Calculated properties

We ran harmonic transition-state theory on r²SCAN+rVV10//rev-vdW-DF2 on the reaction MoCp2Cl2* → Mo(cyclo[CCHCHCHCH])CpCl2* + H* on Mo(110) precovered with 11.4 H per nm² (supercell area of 1.75 nm²) (remark: the same calculation in rev-vdW-DF2 missed its lab check on clean surfaces' barriers; any barrier to entering the layer is left out; may be too fast, as any rise to the separated fragments isn't counted) and found that its log10 of the reactive sticking coefficient at 300 °C, neglecting site blocking by the layer is 0.0.
We ran harmonic transition-state theory on rev-vdW-DF2 on the reaction RhCp(CO)2* → RhCp(CO)* + CO* on Rh(211) precovered with 7.9 NH per nm² (1.78 nm² cell) (remark: this method missed its lab check on clean surfaces' barriers; the barrier may be too high, as the path starts above the reactants' lowest state; may be too fast, as any rise to the separated fragments isn't counted) and found that its log10 of the reactive sticking coefficient at 300 °C, neglecting site blocking by the layer is 0.0.
When CH3OH* → CH2OH* + H* on Ru(10-15) already carrying 8.9 × 10¹⁴ O adatoms/cm² (supercell area of 1.35 nm²) is calculated with harmonic transition-state theory on RPBE//rev-vdW-DF2 (remark: the layer rearranges into a higher form than its reference, and a lower one may exist; the search may have missed a lower arrangement of the layer; any barrier to entering the layer is left out), the log10 of the reactive sticking coefficient at 300 °C, neglecting site blocking by the layer is -9.5.
When Ti(CH3)Cl3* dissociation to Ti(CH2)Cl3* + H* over Cl-precovered (10.3 nm⁻²), Si-terminated C54-TiSi2(111) (supercell area of 1.36 nm²) is calculated with harmonic transition-state theory on rev-vdW-DF2 (remark: this method missed its lab check on clean surfaces' barriers; the layer has a lower arrangement that the search missed; the surface itself rearranges; counts from the reactant's rearranged layer; the top may be too high, as its layer is in a higher form than the reactant's; may include a further rebuilding of the surface; may be too fast, as any rise to the separated fragments isn't counted), the log10 of the reactive sticking coefficient at 300 °C, neglecting site blocking by the layer is -16.9.
When the reaction Al(C2H5)2(EtCp)* → Al(C2H5)(EtCp)* + C2H5* on Al-terminated NiAl(100) is calculated with harmonic transition-state theory on RPBE//rev-vdW-DF2, the log10 of the reaction probability per gas-surface collision at 300 °C is -4.6.
We ran harmonic transition-state theory on r²SCAN+rVV10//rev-vdW-DF2 on *IrCl(CO)3 → *Ir(CO)3 + *Cl on CH3*-precovered Ir(111), 5.8 CH3* nm⁻² (supercell area of 1.03 nm²) (remark: the same calculation in rev-vdW-DF2 missed its lab check on clean surfaces' barriers; no saddle, as the path falls straight to the products; may be too fast, as any rise to the separated fragments isn't counted) and found that its log10 of the reactive sticking coefficient at 300 °C, neglecting site blocking by the layer is 0.0.
When the reaction AlCl3* → AlCl2* + Cl* on Al-terminated RuAl(100) precovered with 13.0 F per nm² (1.07 nm² cell) is calculated with harmonic transition-state theory on optB88-vdW//rev-vdW-DF2 (remark: the same calculation in rev-vdW-DF2 missed its lab check on clean surfaces' barriers; the barrier may be too high, as the path starts above the reactants' lowest state; the saddle has no imaginary mode on a rigid slab; the surface itself rearranges; the layer rearranges into a higher form than its reference, and a lower one may exist; any barrier to entering the layer is left out; may be too fast, as any rise to the separated fragments isn't counted), the log10 of the reactive sticking coefficient at 300 °C, neglecting site blocking by the layer is 0.0.
We ran harmonic transition-state theory on rev-vdW-DF2 on the dissociation of adsorbed Al(CH3)2Cl into adsorbed Al(CH3)Cl and CH3 on mixed Al/Co-terminated CoAl(110) precovered with 14.3 aluminum atoms per nm² (supercell area of 0.91 nm²) (remark: this method missed its lab check on clean surfaces' barriers; may be too fast, as any rise to the separated fragments isn't counted) and found that its log10 of the reaction probability per gas-surface collision at 300 °C is 0.0.
We ran harmonic transition-state theory on RPBE//rev-vdW-DF2 on MoO2Cl2(ads) → MoOCl2(ads) + O(ads) on MoSi2(112) (tetragonal, Si termination, H precoverage 7.3 nm⁻²) (supercell area of 1.24 nm²) (remark: the surface itself rearranges; the layer rearranges into a higher form than its reference, and a lower one may exist; may be too fast, as any rise to the separated fragments isn't counted) and found that its log10 of the reactive sticking coefficient at 300 °C, neglecting site blocking by the layer is -3.3.
When the reaction ScBr3* → ScBr2* + Br* on Al/Sc-terminated Al3Sc(111) precovered with 16.4 Al per nm² (1.16 nm² cell) is calculated with harmonic transition-state theory on rev-vdW-DF2 (remark: this method missed its lab check on clean surfaces' barriers; the barrier may be too high, as the path starts above the reactants' lowest state; may be too fast, as any rise to the separated fragments isn't counted), the log10 of the reaction probability per gas-surface collision at 300 °C is 0.0.
We ran harmonic transition-state theory on optB88-vdW//rev-vdW-DF2 on MoF5(ads) → MoF4(ads) + F(ads) on Si-terminated Mo3Si(110), CH3-precovered at 5.9 nm⁻² (supercell area of 1.35 nm²) (remark: the same calculation in rev-vdW-DF2 missed its lab check on clean surfaces' barriers; the surface itself rearranges; the layer rearranges into a higher form than its reference, and a lower one may exist; may be too fast, as any rise to the separated fragments isn't counted; further bonds break past the saddle) and found that its log10 of the reactive sticking coefficient at 300 °C, neglecting site blocking by the layer is 0.0.
When the surface reaction CoH(PF3)4(a) → CoH(PF3)3(a) + PF3(a) on Si-terminated CoSi2(111) with I preadsorbed at 4.7 atoms nm⁻² (supercell area of 1.49 nm²) is calculated with harmonic transition-state theory on RPBE//rev-vdW-DF2 (remark: only an estimate, as no saddle converged; may be too fast, as any rise to the separated fragments isn't counted), the log10 of the reactive sticking coefficient at 300 °C, neglecting site blocking by the layer is -22.9.
When the reaction Al(CH3)2Cl* → Al(CH3)2* + Cl* on Al-terminated γ-TiAl(110) precovered with 8.8 CH3 per nm² (supercell area of 1.37 nm²) is calculated with harmonic transition-state theory on optB88-vdW//rev-vdW-DF2 (remark: the same calculation in rev-vdW-DF2 missed its lab check on clean surfaces' barriers; the layer has a lower arrangement that the search missed; the barrier may be too high, as the path starts above the reactants' lowest state; the saddle has no imaginary mode on a rigid slab; the surface itself rearranges; counts from the reactant's rearranged layer; the top may be too high, as its layer is in a higher form than the reactant's; the search may have missed a lower arrangement of the layer; may include a further rebuilding of the surface; the layer is metastable; may be too fast, as any rise to the separated fragments isn't counted), the log10 of the reactive sticking coefficient at 300 °C, neglecting site blocking by the layer is -16.4.
When WOCl4* → WCl4* + O* on Si-terminated tetragonal WSi2(112) with 12.1 O/nm² preadsorbed (supercell area of 1.24 nm²) is calculated with harmonic transition-state theory on r²SCAN+rVV10//rev-vdW-DF2 (remark: the same calculation in rev-vdW-DF2 missed its lab check on clean surfaces' barriers; the barrier may be far too high, as the path may not begin at the reactant's lowest pose; the surface itself rearranges; the layer rearranges into a higher form than its reference, and a lower one may exist; may include a further rebuilding of the surface; may be too fast, as any rise to the separated fragments isn't counted), the log10 of the reactive sticking coefficient at 300 °C, neglecting site blocking by the layer is -7.4.